First-principles data

Ia-3 Y2O3(110) on F-43m BP(110) was studied in r2SCAN+rVV10, where its ideal work of separation equals 1.04 J/m^2, its smallest cross-interface atomic separation equals 1.44 angstrom and its interface dipole potential equals -2.46 eV. a Fm3̄m MgO (100)/I4̄3d Bi₄Ge₃O₁₂ (110) junction was studied in r2SCAN+rVV10, where its ideal work of separation equals 0.92 J/m^2, its smallest cross-interface atomic separation equals 1.85 angstrom and its interface dipole potential equals -1.23 eV. Within r2SCAN+rVV10, Al-terminated 211 MAX-structured V₂AlC (0001) covered by Pb (001) is found to have an ideal work of separation of 1.36 J/m^2, an interfacial work of adhesion (bounded above by 2γ of the metal) of 0.93 J/m^2, a contact angle of 0 degrees and an interfacial spacing d of 2.58 angstrom. Within r2SCAN+rVV10, a Pca2₁ ZrO₂ (110)/P2₁/c As₂Se₃ (010) junction is found to have an ideal work of separation of 0.45 J/m^2, a smallest cross-interface atomic separation of 1.92 angstrom and an interface dipole potential of -0.39 eV.